Simulation summary

At the PET-OMAD-S (machine-learned potential) level, InMoTiC (P-6m2) shows a modulus of rigidity (Hill average) of 84.37 GPa, an isotropic Young's modulus in the Voigt–Reuss–Hill (VRH) scheme of 212.5 GPa, an elastic constant C11 of 254.3 GPa, an elastic constant C12 of 92.01 GPa, an elastic constant C13 of 93.87 GPa and an elastic constant C33 of 257.2 GPa. At the PET-MAD-S 1.6+D3(BJ) (machine-learned potential) level, Zn3Cd3SeTe5 (P3m1) (+3% [0001] uniaxial strain) (remark: without LO-TO splitting) shows a highest optical phonon frequency at Γ of 214 cm-1. At the PET-OMat-S+D3(BJ) (machine-learned potential) level, GaAlN2 (I-42d) shows a V/N of 11.0 A^3/atom. At the rVV10 level, MoVTiTe6 (Cm) shows a formation energy of -0.31 eV per atom.